Computed values

barium cobalt fluoride BaCoF4 (No. 36) by B3LYP (remark: in its own antiferromagnetic order) -> net magnetic moment 0.00 μB per atom
hemimorphite (Zn4Si2O7(OH)2·H2O) by AM05 -> computed band gap 3.34 eV